First-principles data

compound & case & theory & remark & binding energy to a neighbouring W vacancy (positive if they attract) [eV] \\
\hline
Ag atom occupying an W site in amorphous W$_2$N & averaged over the different sites & PBEsol on r²SCAN geometries & not checked against measurements; a learned potential made the glass; sites were chosen for an easy hop of the host's atom & 0.19 \\
Al atom occupying an W site in amorphous W$_{64}$B$_{20}$N$_{16}$ & averaged over the different sites & RPBE on r²SCAN geometries & not checked against measurements; a learned potential made the glass; some hops don't start from their lowest state; sites were chosen for an easy hop of the host's atom & 0.24 \\